ScIrPdIn [I-4m2] | MACE-MPA-0 (machine-learned potential) | volume 17.3 Å³/atom
Ga<sub>2</sub>BiSbS<sub>4</sub> [P2, monoclinic] | HSE | E<sub>form</sub> -0.44 eV atom⁻¹
Mg<sub>2</sub>Zn<sub>3</sub>S<sub>4</sub>Se [Imm2, orthorhombic] | PET-MAD-S 1.6 (machine-learned potential) | E<sub>form</sub> -1.23 eV atom⁻¹
WRe2S5Te [P3m1] | DFT-LDA | E<sub>form</sub> -0.52 eV atom⁻¹
W2Co3Al [Cmmm] | EAM (force field) | volume 13.7 Å³/atom
HfS<sub>2</sub> (hafnium disulphide) [I4/m, tetragonal] | r²SCAN | density 5.103 g/cc | average distance from each atom to its closest neighbor 2.521 Å | cell parameter a 13.11 Å | length of lattice vector c 3.677 Å | average Hf-site bond length (6 nearest neighbors) 2.540 Å [experimental value: HfS2 (hexagonal, P-3m1): density 6.03 g/cm³ (theoretical density)]
Ga<sub>4</sub>TeS<sub>3</sub>Se<sub>2</sub> [Cm, monoclinic] | GGA-PBEsol (remark: doubtful: the cell and its end members may not have kept one structure) | enthalpy of mixing ΔH<sub>mix</sub> from the I41md end members Ga<sub>2</sub>S<sub>2</sub>Se and Ga<sub>2</sub>Te<sub>2</sub>Se 1.584 meV per atom
CaSn2Te3 [Immm] | PBEsol0 | calculated direct gap E<sub>g</sub>,dir 1.485 eV
BaSr3Pd [Pm-3m] | r²SCAN | E<sub>form</sub> -0.28 eV atom⁻¹
ScSi (scandium monosilicide) [Pnma, orthorhombic] | r²SCAN-L | E<sub>form</sub> -0.80 eV atom⁻¹
HP1-silicon(IV) sulfide, 4 GPa | PET-OMAD-S+D3(BJ) (machine-learned potential) | frequency of the lowest Γ-point optical mode (negative values denote imaginary frequencies) 97.83 cm⁻¹
BeZnS2 [R3m], +0.8% biaxial strain in the (0001) plane | DD-RSH-CAM | calculated energy band gap 4.49 eV
TaGa [Cmcm, orthorhombic] | GGA-PBEsol | volume 16.0 Å³/atom
NiGe (nickel monogermanide) [P4/nmm, tetragonal], biaxially strained by -1.5% in the (110) plane | GGA-PBEsol | N(E) within ~0.2 eV of E<sub>F</sub> 0.325 states/eV per atom | mean Fermi velocity ⟨v<sub>F</sub>⟩ 5.750 10⁵ m/s | energy relative to the unstrained structure 7.145 meV per atom | mean in-plane stress σ<sub>∥</sub> (positive = tensile) -6.069 GPa
RbAuO<sub>2</sub> [Cmcm, orthorhombic] | r²SCAN | E<sub>form</sub> -0.89 eV atom⁻¹
Zr<sub>2</sub>AuAl<sub>3</sub> [R-3m, rhombohedral] | GGA-PBEsol | frequency of the lowest Γ-point optical mode (negative values denote imaginary frequencies) 93.66 cm⁻¹ | phonon resistivity ρ<sub>ph</sub> perpendicular to c at T = 300 K 52.11 μΩ cm | phonon contribution to the c-axis resistivity at 300 K 42.48 μΩ cm | total EPC strength λ 0.254 | electron mean free path (EMFP) at 300 K 5.063 nm